Simulation summary

GFN1-xTB (tight binding) run on Si7C (P3m1), ε_[11-20] = +1.6%, uniaxial finished: cell volume per atom = 19 A^3/atom
PET-OMAD-S (machine-learned potential) run on Al5N2PAs2 (R3m), ε_[0001] = -1.6%, uniaxial finished: cell volume per atom = 17 A^3/atom